DFT results

surface reaction SiI3OCH(CH3)2(ads) → SiI2OCH(CH3)2(ads) + I(ads) on C49-TiSi2(021) with Si termination (lattice parameters a < c < b) by r2SCAN+rVV10//rev-vdW-DF2 (remark: not checked against measurements) → reaction energy for separately adsorbed reactants and products -1.68 eV
Al(CH3CH(CH2)CH3)3* + RhCl3* → Al(CH3CH(CH2)CH3)3Cl* + RhCl2* on the Al/Rh-terminated RhAl(110) surface by RPBE//rev-vdW-DF2 (remark: this method puts whole depositions too far uphill) → reaction energy for separately adsorbed reactants and products -0.98 eV
a-Si3N4 with 4.3 NH2/nm² and 4.3 NH/nm², reaction N-H* + Ta(NtBu)(NMe2)3 → N-Ta(NHtBu)(NMe2)3* (Ta(NtBu)(NMe2)3 = (tert-butylimido)tris(dimethylamido)tantalum), 1.16 nm² supercell by optB88-vdW//r2SCAN+rVV10 (remark: not checked against measurements; its edge-sharing tetrahedra may be unusually reactive; one patch of a glass that a learned potential made; the slab has a lower form) → reaction energy from the separated reactants to the adsorbed products -1.57 eV
hydrogenated a-SiCN containing 39 atom % H (Si36N22C28H54 supercell), reaction Si-H + H2S → Si-SH + H2 of one molecule with one Si-H bond, at one 1.5 Å bond picked for a low product, with the attacked Si bonded to 1 H, 1 N and 2 C, and the leaving H to 1 Si by r2SCAN+rVV10 (remark: this method missed its lab check on reaction energies; the glass is a bond-switching model) → final-state energy relative to the free reactant molecule and pristine glass (by-product in the gas phase, negative if exoergic) -0.83 eV
the reaction C2* → 2 C* on Si-terminated TiSi(210) (axes b < c < a) by RPBE//rev-vdW-DF2 (remark: not checked against measurements; the surface itself rearranges) → reaction energy for separately adsorbed reactants and products 1.04 eV
clean (110) surface of molybdenum, reaction Hf(NMe2)4 → Hf(NMe2)3* + NMe2* (Hf(NMe2)4 = tetrakis(dimethylamido)hafnium) at a full inhibitor layer of pyridine (bound by pyridine → C5H4N* + ½ H2; 4.6 per nm²), 1.54 nm² supercell by optB88-vdW//r2SCAN+rVV10 (remark: not checked against measurements) → reaction energy from the separated reactants to the adsorbed products 1.00 eV
reaction CO* → C* + O* on Si-terminated hexagonal MoSi2(10-11) by rev-vdW-DF2 (remark: not checked against measurements) → reaction energy for separately adsorbed reactants and products -0.80 eV
normal-density amorphous SiO2 generated by bond switching, reaction Si-O + HF → Si-F + H-O of one molecule with one Si-O bond, one representative site, d(Si–O) = 1.62 Å, ∠Si–O–Si = 157°, attacked Si bound to 4 O, leaving O to 2 Si by PBE0-D3(BJ) on r2SCAN+rVV10 geometries (remark: the same calculation in r2SCAN+rVV10 missed its lab check on reaction energies; the glass is a bond-switching model) → E(product) − E(empty glass) − E(free molecule) 0.31 eV
reaction C6H6* → cyclo[CCHCHCHCHCH]* + H* on Ru/Si-terminated CsCl-type RuSi(110) by rev-vdW-DF2 (remark: not checked against measurements) → reaction energy for separately adsorbed reactants and products 0.36 eV
bare Ru(0001), reaction MeSH → SMe* + H* (by S-H scission; MeSH = methanethiol), 1.01 nm² cell by r2SCAN+rVV10 (remark: not checked against measurements) → reaction energy from the separated reactants to the adsorbed products -3.22 eV
hydroxylated m-ZrO2(-111) with 4.5 × 10¹⁴ bridging OH/cm², reaction O-H* + HfCl4 → O-HfCl3* + HCl at a full inhibitor layer of butanal (bound by butanal + H* → C4H9O*; 3.0 per nm²), 1.33 nm² supercell by rev-vdW-DF2//r2SCAN+rVV10 (remark: not checked against measurements; other bonds change too) → energy of the separated products relative to the separated reactants -1.75 eV
elementary step NHNH* + * → NHN* + H* on Rh(111) by r2SCAN+rVV10//rev-vdW-DF2 (remark: not checked against measurements; the slab's lower magnetic state isn't used) → reaction energy for separately adsorbed reactants and products -0.21 eV
the reaction Co(CH2CHCH2)(CO)2* → Co(CH2CHCH2)(CO)* + CO* on Co(0001) by r2SCAN+rVV10//rev-vdW-DF2 (remark: this method puts whole depositions too far uphill; its magnetic state may differ from rev-vdW-DF2's) → reaction energy for separately adsorbed reactants and products -0.16 eV
clean (110) surface of tungsten, reaction CH3O3S* → CH3O2S* + O* at a full inhibitor layer of methanesulfonic acid (bound by MeSO3H → CH3SO3* + ½ H2; 6.1 per nm²), 1.48 nm² supercell by optB88-vdW//r2SCAN+rVV10 (remark: r2SCAN+rVV10 missed its lab check on layers' densities and losses; the products may lie far above their lowest places) → E_rxn, adsorbed final state -0.98 eV
clean Si(001)-(2×1) surface with rebonded SB step edges, reaction SnH4(g) → SnH3* + H* (dissociative adsorption) at two neighbouring rebonded atoms at a step's foot (bare Si and bare Si), 4.73 nm² surface cell by RPBE//r2SCAN+rVV10 (remark: not checked against measurements; a structure isn't fully relaxed; its electronic state is in doubt; the steps were kept buckled, though a level form with spins is lower in some methods) → reaction energy ΔE, separated reactants → product -2.06 eV
surface reaction CH3NH* → CH3N* + H* on the Si-terminated IrSi(011) surface (axes b < a < c) by RPBE//rev-vdW-DF2 (remark: not checked against measurements) → reaction energy for separately adsorbed reactants and products 1.29 eV
Si27C18O45H54 model of organosilicate glass (SiCOH) with a methyl-to-silicon ratio of 2:3, reaction Si-O + HCl → Si-Cl + H-O of one molecule with one Si-O bond, one representative site, d(Si–O) = 1.62 Å, ∠Si–O–Si = 145°, attacked Si bound to 4 O, leaving O to 2 Si by PBE0-D3(BJ) on r2SCAN+rVV10 geometries (remark: the same calculation in r2SCAN+rVV10 missed its lab check on reaction energies; the glass is a bond-switching model) → E(product) − E(empty glass) − E(free molecule) 0.52 eV
Cu(100) with 1.0 Cl/nm² on the terrace, etch step *CuCl + *Cl → CuCl2(g) (the Cu is an adatom, and takes Cl from the terrace), 1.01 nm² surface cell by r2SCAN+rVV10 (remark: not checked against measurements) → surface reaction energy before product desorption 0.05 eV
NbI(a) → Nb(a) + I(a) dissociation step on the Si-terminated NbSi2(10-12) facet by RPBE//rev-vdW-DF2 (remark: this method puts whole depositions too far uphill; the surface itself rearranges) → reaction energy for separately adsorbed reactants and products 0.87 eV
the reaction NCCN* → 2 CN* on Ir(111) by optB88-vdW//rev-vdW-DF2 (remark: not checked against measurements) → reaction energy for separately adsorbed reactants and products -0.45 eV
Ti(HF)NF2* formation from Ti(NH)F3* on N/Ti-terminated TiN(100) by r2SCAN+rVV10//rev-vdW-DF2 (remark: this method puts whole depositions too far uphill; a bond is so stretched that an adsorbate may be little more than its pieces) → reaction energy for separately adsorbed reactants and products 2.45 eV
decomposition SiFCH3* → SiCH3* + F* over MnP-structured RhSi (011), Si termination, axes b < a < c by r2SCAN+rVV10//rev-vdW-DF2 (remark: not checked against measurements) → reaction energy for separately adsorbed reactants and products 0.02 eV
the reaction CH3OH* → CH3O* + H* on Si-terminated Mo3Si(110) by rev-vdW-DF2 (remark: not checked against measurements) → reaction energy for separately adsorbed reactants and products -0.31 eV
amorphous Al2O3 film surface with an areal OH density of 7.2/nm², reaction [C6H6N]* + HfCl4 → Cl* + [C6H6N]HfCl3 at a full inhibitor layer of aniline (bound by aniline + OH* → C6H6N* + H2O; 4.5 per nm²), 1.11 nm² supercell by optB88-vdW//r2SCAN+rVV10 (remark: not checked against measurements; one patch of a glass that a learned potential made; the slab has a lower form) → energy of the separated products relative to the separated reactants 0.79 eV
the reaction SiCl2I2* → SiCl2I* + I* on Si-terminated NiSi2(111) by r2SCAN+rVV10//rev-vdW-DF2 (remark: not checked against measurements) → reaction energy for separately adsorbed reactants and products -1.37 eV
loss of one H atom from adsorbed CH2NCH to the Al/Co-terminated CoAl(110) surface, leaving CHNCH* and H* by r2SCAN+rVV10//rev-vdW-DF2 (remark: not checked against measurements; the slab's lower magnetic state isn't used) → reaction energy for separately adsorbed reactants and products 0.03 eV
formation of C5H5* and SiH* from cyclo[CH(SiH)CHCHCHCH]* on PtSi(011) with Si termination (lattice constants b < a < c) by optB88-vdW//rev-vdW-DF2 (remark: not checked against measurements) → reaction energy for separately adsorbed reactants and products 0.46 eV
reaction Ti(N(CH3)2)2Cl2* → Ti(CH3NCH2)(N(CH3)2)Cl2* + H* on Al-terminated γ-TiAl(110) by optB88-vdW//rev-vdW-DF2 (remark: this method puts whole depositions too far uphill) → reaction energy for separately adsorbed reactants and products 0.06 eV
otherwise H-covered 4H-SiC(000-1), reaction C2H4(g) → C2H4* (addition to dangling bonds; one C atom bonds to each site) at two neighbouring top atoms (bare C and bare C), 0.98 nm² surface cell by r2SCAN+rVV10 (remark: not checked against measurements) → reaction energy ΔE, separated reactants → product -3.54 eV
reaction H2* + Br* → HBr* + H* on Al/Sc-terminated Al3Sc(111) by r2SCAN+rVV10//rev-vdW-DF2 (remark: not checked against measurements) → reaction energy for separately adsorbed reactants and products 1.30 eV
fluorinated monoclinic HfO2(-111), with 18.3 F per nm², ligand transfer F* + Si(CH3)4 → CH3* + SiF(CH3)3, which hands CH3 to a top Hf atom (originally bonded to 5 F and 3 O), 1.31 nm² cell by rev-vdW-DF2//r2SCAN+rVV10 (remark: not checked against measurements; other bonds change too; the starting site has a lower form; the surface is metastable, as it has a lower form) → reaction energy before product desorption, relative to the separated reactants 0.59 eV